First-principles data

r2SCAN meta-GGA predicts that orthorhombic Ba<sub>2</sub>MoO<sub>5</sub> (Pnma) has a formation enthalpy of -2.8 eV atom⁻¹.

DFT (PBE) predicts that tetragonal La<sub>2</sub>InGe<sub>2</sub> (P4/mbm) has a formation enthalpy of -0.8 eV atom⁻¹.

r2SCAN meta-GGA predicts that cubic KNa<sub>2</sub>Sb (Fm-3m) has a formation enthalpy of -0.6 eV atom⁻¹.

r²SCAN+rVV10 gives ceria (CeO<sub>2</sub>) a formation enthalpy of -3.8 eV atom⁻¹. In experiments on CeO2 (Fm-3m), the formation enthalpy is -1089 kJ/mol, or -3.7622 eV/atom (298 K).

r2SCAN meta-GGA predicts that La2Al12H (Amm2) (no spin) has a formation enthalpy of -0.2 eV atom⁻¹.

r²SCAN+rVV10 gives rhombohedral ThNCl (R-3m) a formation enthalpy of -2.4 eV atom⁻¹.

HSE06+D3 predicts that monoclinic HgSeSO<sub>7</sub> (P2<sub>1</sub>/c) has a formation enthalpy of -0.8 eV atom⁻¹.

r2SCAN meta-GGA gives tetragonal HoOCl (P4/nmm) a formation enthalpy of -3.4 eV atom⁻¹. Measurements on it find a formation enthalpy of -239.2 kcal/mol (298 K).

r²SCAN+rVV10 gives orthorhombic ordered CdSe<sub>0.5</sub>S<sub>0.5</sub> (Pmc2<sub>1</sub>) a formation enthalpy of -0.8 eV atom⁻¹.

r2SCAN meta-GGA predicts that LaGaO3 (Imma) has a formation enthalpy of -3.0 eV atom⁻¹.

r²SCAN+rVV10 predicts that Ba2BeBi2 (Ibam) has a formation enthalpy of -0.8 eV atom⁻¹.

r2SCAN meta-GGA gives hexagonal NiRuP (P-62m) a formation enthalpy of -0.5 eV atom⁻¹.

r2SCAN meta-GGA predicts that triclinic Y<sub>10</sub>Mg<sub>11</sub>In<sub>12</sub>O<sub>44</sub> (P1) has a formation enthalpy of -2.8 eV atom⁻¹.

r²SCAN+rVV10 predicts that cubic Ca<sub>3</sub>Sc<sub>2</sub>Si<sub>3</sub>O<sub>12</sub> (Ia-3d) has a formation enthalpy of -3.5 eV atom⁻¹.

r²SCAN+rVV10 predicts that hexagonal KMgCl<sub>3</sub> (P6<sub>3</sub>/mmc) has a formation enthalpy of -2.3 eV atom⁻¹.

r2SCAN meta-GGA predicts that rhombohedral Na<sub>3</sub>YO<sub>2</sub>(OH)<sub>2</sub> (R-3m) has a formation enthalpy of -2.0 eV atom⁻¹.